DFT results

When the (10-1) surface of Y4SiTe3 (P2/c) is calculated with r2SCAN, the adsorption energy of whole NH3 in r2SCAN is -1.05 eV.

We ran r2SCAN on the (213̄1) face of rhombohedral Ba₈As₃Te₃ (R3, No. 146) and found that its adsorption energy of whole NH3 in r2SCAN is -0.74 eV.

When the (101) surface of TaCu6Ga6 (Immm) is calculated with r2SCAN, the adsorption energy of whole NH3 in r2SCAN is -1.26 eV.

We ran r2SCAN on the (10-1) surface of MgTi3Ta2C6 (C2/m) and found that its adsorption energy of whole NH3 in r2SCAN is -0.86 eV.

When the (010) face of orthorhombic YCu₆Ga₆ (Immm, No. 71) is calculated with r2SCAN, the adsorption energy of whole NH3 in r2SCAN is -1.13 eV.

We ran r2SCAN on the (331) face of cubic Ca₂HgGa (Fm3̄m, No. 225) and found that its adsorption energy of whole NH3 in r2SCAN is -0.84 eV.

We ran r2SCAN on the (10-110) surface of SrZr4CN4 (R-3m) and found that its adsorption energy of whole NH3 in r2SCAN is -0.79 eV.

When the (101) face of tetragonal ScNi₁₄Si (P4/mmm, No. 123) is calculated with r2SCAN, the adsorption energy of whole NH3 in r2SCAN is -1.17 eV.

We ran r2SCAN on the (100) face of cubic HfZr₃C₄ (Pm3̄m, No. 221) and found that its adsorption energy of whole NH3 in r2SCAN is -0.84 eV.

We ran r2SCAN on the (0001) face of hexagonal Ti₃V₂As₃ (P6₃/mcm, No. 193) and found that its adsorption energy of whole NH3 in r2SCAN is -0.98 eV.

When the (310) surface of NaY4GaS4 (I4/m) is calculated with r2SCAN, the adsorption energy of whole NH3 in r2SCAN is -0.99 eV.

When the (100) surface of GaAl3As4 (P-43m) is calculated with r2SCAN, the adsorption energy of whole NH3 in r2SCAN is -1.28 eV.

When the (201̄) face of monoclinic Nd₂YTaN₄ (C2/c, No. 15) is calculated with r2SCAN, the adsorption energy of whole NH3 in r2SCAN is -0.71 eV.

We ran r2SCAN on the (110) face of cubic Sr₆PbGeO₂ (Fm3̄m, No. 225) and found that its adsorption energy of whole NH3 in r2SCAN is -0.68 eV.

We ran r2SCAN on the (100) face of tetragonal Sr₂Ca₄PbSiO₂ (I4/mmm, No. 139) and found that its adsorption energy of whole NH3 in r2SCAN is -0.78 eV.

When the (010) face of orthorhombic Ba₆ZnSnO₂ (Pmma, No. 51) is calculated with r2SCAN, the adsorption energy of whole NH3 in r2SCAN is -0.58 eV.

When the (101̄0) face of hexagonal Sc₂AsS (P6₃/mmc, No. 194) is calculated with r2SCAN, the adsorption energy of whole NH3 in r2SCAN is -1.06 eV.

We ran r2SCAN on the (010) face of orthorhombic Y₄GaTe₃ (Cmcm, No. 63) and found that its adsorption energy of whole NH3 in r2SCAN is -0.83 eV.

We ran r2SCAN on the (001) face of tetragonal Fe₁₄GaSi (P4/mmm, No. 123) and found that its adsorption energy of whole NH3 in r2SCAN is -0.76 eV.

When the (101̄) face of monoclinic UZr₃C₄ (P2/c, No. 13) is calculated with r2SCAN, the adsorption energy of whole NH3 in r2SCAN is -0.78 eV.

We ran r2SCAN on the (20-1) surface of Nd3TaN4 (C2/c) and found that its adsorption energy of whole NH3 in r2SCAN is -0.69 eV.

We ran r2SCAN on the (001) face of orthorhombic Ba₄SrAs₄ (Cmce, No. 64) and found that its adsorption energy of whole NH3 in r2SCAN is -0.67 eV.

When the (131) surface of Sc6Ge2CSe3 (C2/m) is calculated with r2SCAN, the adsorption energy of whole NH3 in r2SCAN is -1.10 eV.

When the (101) face of orthorhombic EuHfS₃ (Pnma, No. 62) is calculated with r2SCAN, the adsorption energy of whole NH3 in r2SCAN is -1.16 eV.